crystal; space group; method; G_VRH [GPa]; Hill Young's modulus E_H [GPa]; C11 [GPa]; C12 [GPa]; C13 [GPa]; C33 [GPa]
ScInYN₃; P3m1; PET-OMAD-S (machine-learned potential); 97.90; 247.9; 334.9; 110.1; 93.84; 324.1